r2SCAN predicts that ordered Ta$_{0.5}$Nb$_{0.5}$Si [P$\bar{6}$m2] has an average volume per atom of 20.7 Å³/atom.